Calculated properties

We ran r2SCAN meta-GGA on B₂Ir₃Lu in P6/mmm and found that its average interband dielectric loss factor ε″ over the 800–2500 nm band is 31.
When Sc2Rh5Si in Pbam is calculated with r2SCAN meta-GGA, the average interband dielectric loss factor ε″ over the 800–2500 nm band is 40.
When MnRhSn4 in I422 is calculated with r2SCAN meta-GGA, the V_zz at the Sn nucleus is -9.79 ×10²¹ V/m² and the asymmetry parameter η of the Sn EFG tensor is 0.26.
We ran r2SCAN meta-GGA on Li4MgPt2In in P-4m2 and found that its 450 nm reflectance is 53 %, its 550 nm reflectance is 76 %, its 633 nm reflectance is 78 % and its 650 nm reflectance is 78 %.